r²SCAN+D4 run on CuHgSeCl in Pbam finished: DOS effective mass of electrons mde = 0.39 m₀, minimum interband spacing to the next-higher band over near-edge electron states = 0.20 eV, electron effective mass in the lightest direction = 0.33 m₀, maximum directional electron effective mass = 0.59 m₀, energy separation to the next conduction band at the CBM = 0.26 eV, valence-band DOS effective mass = 3.24 m₀
r2SCAN run on Li2PtH in #166 finished: enthalpy of formation = -0.54 eV/atom
r2SCAN run on Ru2Si in #62 finished: cell volume per atom = 13.0 Å^3/atom
r²SCAN+rVV10 run on rhombohedral lead phosphate finished: enthalpy of formation = -2.10 eV/atom; vs experiment: Pb3(PO4)2 (C2/c): formation enthalpy = -2594 kJ/mol (298.15 K)
HSE06 run on CaCu2O2 in #141 finished: enthalpy of formation = -1.45 eV/atom
r2SCAN run on SrAlO(BO3) in Pccn finished: calculated bandgap energy = 5.23 eV
PBEsol+DMFT at 600 K with a fixed double counting, paramagnetic run on γ′-Fe3PtN, double counting: fixed, kelvin: 600 finished: paramagnetic DMFT band gap = 0.0 eV, DMFT mass enhancement = 4.4, electronic specific heat coefficient γ per formula unit from dynamical mean-field theory = 93.4 mJ/(mol K²), maximum single-axis long-lived local moment of the paramagnetic phase from DMFT = 2.0 μB, max. local √⟨m_z²⟩ (DMFT) = 2.51 μB
r²SCAN+rVV10 run on SrPdN in #123 finished: enthalpy of formation = -0.59 eV/atom